First-principles data

According to r2SCAN meta-GGA, NaCuHgSnSe$_{4}$ (space group I$\bar{4}$) ((110)-plane biaxial strain: -2.4%) has an elastic strain energy of 7.551 meV per atom and a mean in-plane stress σ$_{∥}$ (positive = tensile) of -1.820 GPa.